Simulation summary

Task: estimate the HISS result for B on Ga's site next to a vacancy of As in zinc-blende GaAs (F-43m) (net spin 0 μB at charge +1 and 1 μB at charge 0, in a metastable form at charge 0) (remark: this method missed its lab check).
Answer: transition level above valence band (+1/0) 1.15 eV and transition level below conduction band (+1/0) 0.57 eV

Task: estimate the DFT-HSE06 result for the Pt_C defect in carbon (Fd-3m) (overall spin moment 0 μB when the defect charge is 0, 1 μB when it is -1, metastable arrangement when it is -1) (remark: the spin is unsure).
Answer: transition level above valence band (0/-1) 3.95 eV and transition level below conduction band (0/-1) 1.35 eV

Task: estimate the r²SCAN with HSE06 band edges result for the Se_O defect in quartz-type germanium(IV) oxide (remark: an unsure finite-size correction; a charge may not be stable; the host's gap may be too narrow).
Answer: transition level above valence band (+3/+2) 1.35 eV and transition level below conduction band (+3/+2) 4.13 eV

Q: What does DD-r²SCAN give for Hf on Al's site next to interstitial O in α-Al2O3 (R-3c) (in its lowest form at each charge) (remark: not checked against measurements)?
A: The transition level above valence band (+2/+1) is 1.42 eV, the pressure coefficient of the transition level's height above the valence band (+2/+1) is -5 meV/GPa and the pressure coefficient of the transition level's depth below the conduction band (+2/+1) is 55 meV/GPa.